When iPrOH adsorbed on Si(111), with one Cl on each top Si atom (coverage 0.87 × 10¹⁴ cm⁻², molecular state) is calculated with HSE06-D3//r²SCAN+rVV10 (remark: not checked against measurements), the adsorption energy (negative if bound) is -0.26 eV.

We ran RPBE//rev-vdW-DF2 on BH3 adsorbed on Ru(0001) precovered with 6.9 Cl per nm² (1.02 nm² cell) (remark: the same calculation in rev-vdW-DF2 missed its lab check on clean surfaces) and found that its adsorption energy (negative if bound) is -0.79 eV and its change in adsorption energy from the clean surface (positive if weaker) is 1.58 eV.

We ran RPA@PBEsol//r²SCAN+rVV10 on RuO4 on aminated monoclinic HfO2(001) bearing 3.8 nm⁻² bridging NH2 and 3.8 nm⁻² bridging OH (coverage 0.95 × 10¹⁴ cm⁻², molecular state) (remark: not checked against measurements; the surface is metastable, as it has a lower form) and found that its adsorption energy (negative if bound) is -0.31 eV.

When the Al(CH3)Cl2/CoAl(110) adsorption system (Al/Co-terminated, 13.2 Al/nm² preadsorbed) (slab cell with a surface area of 0.91 nm²) is calculated with rev-vdW-DF2 (remark: this method missed its lab check on clean surfaces; a bond is so stretched that an adsorbate may be little more than its pieces), the adsorption energy (negative if bound) is -2.11 eV.

We ran RPBE//rev-vdW-DF2 on Br adatom on the Mo(321) surface with an initial Br areal density of 6.3 nm⁻² (slab cell with a surface area of 1.11 nm²) (remark: the same calculation in rev-vdW-DF2 missed its lab check on clean surfaces) and found that its adsorption energy (negative if bound) is -2.55 eV and its change in adsorption energy from the clean surface (positive if weaker) is 1.24 eV.

When atomic Cl adsorbed on Co/Si-terminated CoSi(100) precovered with 4.3 PF3 per nm² (1.17 nm² cell) is calculated with RPBE//rev-vdW-DF2 (remark: the same calculation in rev-vdW-DF2 missed its lab check on clean surfaces), the adsorption energy (negative if bound) is -2.79 eV and the change in adsorption energy from the clean surface (positive if weaker) is 0.22 eV.

We ran optB88-vdW//rev-vdW-DF2 on SiH2Cl2 on Si-terminated NbSi2(10-12) with 13.7 preadsorbed Si atoms per nm² (slab cell with a surface area of 1.53 nm²) (remark: the same calculation in rev-vdW-DF2 missed its lab check on clean surfaces; the layer has a lower arrangement that the search missed) and found that its adsorption energy (negative if bound) is -0.54 eV.

We ran r²SCAN+rVV10 on O2/m-ZrO2(001) (clean surface) (coverage 0.93 × 10¹⁴ cm⁻², molecular state) (remark: not checked against measurements; the surface is metastable, as it has a lower form) and found that its adsorption energy (negative if bound) is -0.30 eV.

When MeOH adsorbed on bare rutile GeO2(110) (coverage 0.93 × 10¹⁴ cm⁻², molecular state) is calculated with RPBE-D3//r²SCAN+rVV10 (remark: depends on the slab's thickness), the adsorption energy (negative if bound) is -1.31 eV.

We ran RPBE//rev-vdW-DF2 on SiH3N(CH3)2 adsorbed on silicon-terminated IrSi(011) (lattice axes b < a < c) with a precoverage of 7.6 Si per nm² (slab cell with a surface area of 1.57 nm²) (remark: the same calculation in rev-vdW-DF2 missed its lab check on clean surfaces) and found that its adsorption energy (negative if bound) is 0.06 eV.

We ran rev-vdW-DF2 on TiI4 adsorbed on the N(CH3)2-precovered, Si-terminated C54-TiSi2(111) surface (3.7 N(CH3)2/nm²) (slab cell with a surface area of 1.36 nm²) (remark: this method missed its lab check on clean surfaces) and found that its adsorption energy (negative if bound) is -0.79 eV.

We ran optB88-vdW//rev-vdW-DF2 on WO2Cl2 adsorbed on Si-terminated tetragonal WSi2(112) precovered with 4.8 CH3 per nm² (1.24 nm² cell) (remark: the same calculation in rev-vdW-DF2 missed its lab check on clean surfaces; the surface itself rearranges; the layer rearranges into a higher form than its reference, and a lower one may exist) and found that its adsorption energy (negative if bound) is -1.27 eV.